Calculated properties

compound	case	theory	remark	result
H-terminated Si(001)-(2×1) under −1.5% in-plane strain	reaction H* + H* → H2(g) (recombinative desorption) with one atom from each of two neighbouring top atoms that aren't dimerised (SiH-H and SiH-H), 2.29 nm² surface cell	transition-state theory on HSE06-D3(BJ)//r2SCAN+rVV10	r2SCAN+rVV10 missed its lab check on barriers; a lower path may exist	log10 of the rate constant of crossing the barrier in s⁻¹ (400 °C) -5.8; log10 of the rate constant of crossing the barrier in s⁻¹ (600 °C) -1.4; log10 of the rate constant of crossing the barrier in s⁻¹ (800 °C) 1.4; log10 of the rate constant of crossing the barrier in s⁻¹ (1000 °C) 3.3
Si0.5Ge0.5(001)-(2×1) with H background coverage around the reaction site	reaction SiHCl3(g) → SiHCl2* + Cl* (dissociative adsorption) at the two atoms of one dimer (bare Si and bare Si), 2.46 nm² surface cell	transition-state theory on rev-vdW-DF2//r2SCAN+rVV10	r2SCAN+rVV10 missed its lab check on barriers; one random arrangement of the alloy	log10 of the rate constant of crossing the barrier in s⁻¹ (from the adsorbed state, 800 °C) 10.5; log10 of the rate constant of crossing the barrier in s⁻¹ (from the adsorbed state, 1000 °C) 10.7
α-cristobalite SiO2(101) with 4.9 single Si-OH groups per nm²	reaction In-O-H* + HfCl4 → In-O-HfCl3* + HCl (next cycle's ligand exchange; following O-H* + InMe3 → O-InMe2* + CH4 and then O-InMe2* + H2O → O-InMe(OH)* + CH4 and then O-InMe(OH)* + H2O → O-In(OH)2* + CH4; the grafted In is bonded to one O and one OH of the surface), 1.63 nm² surface cell	transition-state theory on rev-vdW-DF2//r2SCAN+rVV10	r2SCAN+rVV10 missed its lab check on barriers; the products lie above the transition state	log10 of the rate constant of crossing the barrier in s⁻¹ (from the adsorbed state, 100 °C) -0.7; log10 of the rate constant of crossing the barrier in s⁻¹ (from the adsorbed state, 200 °C) 2.3; log10 of the rate constant of crossing the barrier in s⁻¹ (from the adsorbed state, 300 °C) 4.3; log10 of the rate constant of crossing the barrier in s⁻¹ (from the adsorbed state, 400 °C) 5.7